otherwise H-saturated Si(110) surface, band of the wag of H bonded to two Si (one mode per cell) at the reacting site after the step Si2H5* → SiH* + SiH4(g) (at two bonded surface atoms (Si-Si2H5 and Si-H)), cell area 1.3 nm²
functional: r2SCAN+rVV10
remark: the product may have lower forms
portion of the band attributable to the stated motion: 64 %

clean Ru(0001) surface, surface Ru atom (bonded to 9 Ru, and to Cl of the adsorbate; level with the adsorbate-free surface's top heavy atom; one of 3 alike) beside reacted HfCp2Cl2 (split into C10H10ClHf (on Ru) and Cl (on Ru)), coverage = 0.99/nm2
functional: RPBE ΔSCF on r2SCAN+rVV10 geometries
remark: its lab check passed, but had no case like this; other products may be lower
BE(Ru 3d5/2) relative to the Fermi edge with single-line experimental calibration: 279.74 eV
binding energy offset of the ruthenium 3d5/2 photoemission peak from the substrate's own peak: -0.25 eV

an adatom of Sn on free-standing monolayer 1T-SnSe2
functional: r2SCAN+rVV10
charge state with the lowest formation energy at midgap EF: 1 e

Si₂Cl₆* decomposition to 2 SiCl₃* over Si-terminated PtSi(011) in the b < a < c axis convention
functional: rev-vdW-DF2
remark: not checked against measurements
energy change of the surface reaction, each species adsorbed on its own: -1.73 eV

wurtzite-structure GaN containing 16.7 at.% zinc and 16.7 at.% hafnium relative to total cations, (0001) epitaxial film, -2% biaxial strain, alloy modeled by one Ga₃₂Zn₈Hf₈N₄₈ SQS
functional: r2SCAN+rVV10
average Born dynamical charge of N transverse to the c axis: -2.71 e
mean transverse (Born) effective charge Z*T of N for displacement and polarization along c: -2.87 e

N dangling bond (backed by three Al) with S in place of the N near the interface of Al2O3 on Al0.25Ga0.75N(0001), 1.3 Å deep in Al₀.₂₅Ga₀.₇₅N, interface 2, N-face (000-1) Al₀.₂₅Ga₀.₇₅N/Al₂O₃
functional: HISS
remark: one site in one model; shallow levels aren't counted
q (E_VBM ≤ EF ≤ E_CBM, Al₀.₂₅Ga₀.₇₅N): 0.00 e

second transition state in the aqueous oxidation of the Si-Ge bond of SiH2(OH)-GeH3 (a cluster model of SiGe) by H2O2, 3 further explicit waters, etchant at 1 mol/L, multistep oxidation; at this point: 2 H transfers
functional: B3LYP-D4/C-PCM
Si–Ge distance to the leaving group: 2.433 angstrom
magnitude of the imaginary wavenumber: 463 cm^-1

alpha-quartz silica (No. 154), defect pair of carbon on the oxygen site and carbon on the oxygen site (C_{O}–C_{O}), charge -1, spin 1/2, about C1 symmetry, nucleus: Si with 3 O at 1.63 to 1.66 Å and 1 C at 1.81 Å, 1.81 Å from the atom with the most spin
functional: DD-PBE0 on HSE06 geometries
remark: the isotropic part lacks core polarization
²⁹Si isotropic hyperfine coupling constant: 19.6 MHz
silicon-29 dipolar hyperfine coupling constant (A∥ − A_iso)/2: -4.57 MHz

the gas-phase dissociative electron attachment e⁻ + C2HF5 → CF3 + CHF2⁻, parent molecule: pentafluoroethane
functional: CCSD(T)//ωB97X-D3(BJ)
remark: not checked against measurements
thermochemical threshold at 0 K: 3.41 eV

wurtzite AlN with Ca on 16.7% of the cation sites and Si on 16.7% of the cation sites, stress-free, one quasi-random Al32Ca8Si8N48 cell, single domain
functional: r²SCAN
remark: not checked against measurements
piezoelectric stress coefficient e31: -0.58 C/m2
piezoelectric stress coefficient e15: -0.34 C/m2
piezoelectric stress constant e31,f of a clamped thin film: -0.87 C/m2

ruthenium aluminide (No. 221), N atoms randomly occupying interstitial sites, 11.8 for every 100 atomic sites of the perfect crystal
functional: PBEsol
electronic density of states at the Fermi energy, N(EF): 0.42 states/(eV atom)

V2GeC (P63/mmc), r2SCAN structure
functional: r2SCAN + Boltzmann transport with a constant mean free path
remark: this method missed its lab check; the mean Hall coefficient's sign depends on the scattering that is assumed; the bands' parts of the mean Hall coefficient nearly cancel, so unequal scattering could change even its sign
weak-field ordinary Hall coefficient at 295 K with the magnetic field along the a axis: -1.87 ×10⁻¹⁰ m³/C
RH (ordinary, B → 0, B ∥ c, T = 295 K, negative if electron-like): -0.194 ×10⁻¹⁰ m³/C
orientationally averaged weak-field ordinary Hall coefficient at 295 K: -1.31 ×10⁻¹⁰ m³/C

clean Ir(111) surface, Si atom (in SiH; bonded to H, and to 3 Ir of the surface) of reacted SiH3 (split into SiH (on Ir) and 2 × H (on Ir)), coverage = 0.98/nm2
functional: RPBE ΔSCF on r2SCAN+rVV10 geometries
remark: not checked against measurements; other products may be lower
Si 2p3/2 binding energy shift relative to Si bonded to 4 H in gas-phase SiH₄, with the work function of the adsorbate-free surface added: -1.95 eV

isolated system of one neutral silicon atom and one neutral barium atom, head-on impact, CM-frame energies, lowest electronic state obtained
functional: scalar-relativistic MP2
remark: not checked against measurements
r_min at 1 eV: 2.101 angstrom
r_min at 3 eV: 1.944 angstrom
r_min at 10 eV: 1.700 angstrom
r_min at 30 eV: 1.439 angstrom
r_min at 100 eV: 1.124 angstrom
r_min at 300 eV: 0.820 angstrom

ordered PbZr₀.₅Ti₀.₅O₃ (No. 160), nickel at an interstitial site (Niᵢ)
functional: r2SCAN with HSE06 band edges
remark: a lower state may be missing; a further charge may be stable
highest thermodynamically stable charge state: 4 e
lowest value of q among the stable charge states: 0.00 e

Al3Zr (I4/mmm), randomly placed interstitial O atoms, D023 structure, 2.9 per 100 lattice sites, atoms at rest, averaged over directions
functional: r2SCAN + Kubo-Greenwood on PBEsol geometries
remark: not checked against measurements
residual resistivity ρ0: 84.0 μΩ-cm
specific residual resistivity of the defects ρ0/c: 29 μΩ cm per % of sites